Calculated properties

At the r²SCAN+rVV10 level, tetragonal Cs2MgH4 (space group I4/mmm) shows a theoretical density of 3.69 g/cm3, an E_hull (compound itself excluded from the hull) of -1 meV per atom and a cohesive energy of 2.18 eV/atom.